DFT results

Q: What does PBEsol+SOC give for Mo2TiS6 (space group P-31m)?
A: The calculated band gap is 0.0 eV.

Task: estimate the SCAN+rVV10 result for Ta$_{2}$W$_{3}$Ni (space group C2) (at 8 GPa).
Answer: average DOS within approximately ±0.2 eV of the Fermi level 0.823 states/eV per atom

Task: estimate the LDA (VWN) result for CdSnBi$_{2}$ (space group Fm-3m) (at 6 GPa).
Answer: average DOS within approximately ±0.2 eV of the Fermi level 0.564 states/eV per atom and average Fermi velocity 8.847 10⁵ m/s

Task: estimate the HSE06 result for Ga$_{6}$AlP$_{6}$As (space group R3m) (at 4 GPa).
Answer: calculated minimum direct band gap 2.421 eV

Q: What does PBEsol give for cesium nickel trifluoride (space group Pm-3m) (remark: not the ground state)?
A: The transverse sound velocity v$_{t}$ of the polycrystalline aggregate is 2.667 km s⁻¹ and the Debye characteristic temperature from elastic data is 363.9 K.

Q: What does PBEsol give for Ti2Rh2GaAl (space group P-6m2) (remark: without LO-TO splitting)?
A: The highest Γ-point phonon frequency is 339 cm-1.

Task: estimate the MACE-MPA-0 (machine-learned potential) result for Rb2KAg3Bi2 (space group R-3m).
Answer: bulk modulus K 19 GPa

Task: estimate the r2SCAN result for TiCoSi (space group F-43m).
Answer: formation energy -0.5 eV/atom

Task: estimate the DD-r2SCANH result for Cd$_{3}$Se$_{2}$S (space group Pm).
Answer: calculated band gap 1.8 eV

Q: What does SCAN give for AgZnAsO4 (space group I-4) (remark: doubtful: it includes the strain energy of another functional's geometry)?
A: The formation energy is -1.2 eV/atom.

Task: estimate the LDA result for Tl$_{2}$Mn$_{3}$Se$_{4}$ (space group Fmmm) (remark: not the ground state).
Answer: calculated band gap 0.0 eV

Task: estimate the r2SCAN result for ZrSi7C3Ge5 (space group R3m).
Answer: ρ$_{calc}$ 4.014 g/cm3, average distance from each atom to its closest neighbor 2.137 angstrom, lattice parameter a 3.667 angstrom, lattice parameter c 73.22 angstrom and mean bond length between the Zr site and its 3 nearest neighbours 2.199 angstrom

Q: What does PET-OMat-S (machine-learned potential) give for TaMo2Si3C6 (space group P3m1)?
A: The Voigt–Reuss–Hill shear modulus is 76.69 GPa, the VRH Young's modulus is 203.8 GPa, the elastic stiffness c11 is 307.3 GPa, the elastic stiffness c12 is 119.2 GPa, the elastic stiffness c13 is 137.8 GPa and the elastic stiffness c33 is 399.7 GPa.

Q: What does PBEsol give for PbZnS$_{2}$O$_{8}$ (space group P-3)?
A: The formation energy is -1.5 eV/atom.

Q: What does PBEsol give for WO3 (space group Pbcn) (+1.2% uniaxial strain along [001]) (remark: doubtful)?
A: The orientationally averaged effective hole mass (harmonic average) is 2.132 m_e.

Task: estimate the SCAN result for lead(II) telluride (space group P6$_{3}$/mmc) (-1% [0001] uniaxial strain).
Answer: strain energy per atom 0.603 meV per atom and stress along the uniaxial loading direction (positive for tension) -0.520 GPa